First-principles data

the second transition state in the aqueous cleavage of the Ge-Ge bond of GeH2-Ge on an edge of a ten-atom cage cut from germanium and capped with H, as on a (100) face (a cluster model of germanium) by water, 3 further explicit waters, in pure water, direct path with no adduct; at this point: H transfer / ωB97M-V/SMD//B3LYP-D4 / partial charge on the central Ge from IAO population analysis 0.68 e / IAO atomic charge on the departing Ge atom -0.37 e